When the Mn_Cu-N_i pair in Cu (copper) (space group Fm-3m) (supercell of 108 sites, pair distance 3.09 Å, 3 shared host neighbours, N with 6 neighbouring Cu) is calculated with PBEsol on rescaled r2SCAN geometries (remark: not checked against measurements), the binding energy (positive for attraction) is -0.012 eV.
When one K atom on unsupported monolayer h-BN with a hole formed by removing one N and its three neighbours, its 6 rim atoms each bonded to one H is calculated with HSE06+rVV10 on r2SCAN+rVV10 geometries (remark: the same calculation in r2SCAN+rVV10 missed its lab check), the maximum binding energy over all sites, relative to the free atom (positive = bound) is 0.25 eV, the transition-state energy relative to the isolated atom, for passage through the sheet is 1.49 eV, the energy change from an adatom on the pristine sheet to the most stable site is -0.06 eV and the energy difference between the penetration transition state and an adatom on the pristine sheet, positive if the transition state is higher is 1.68 eV.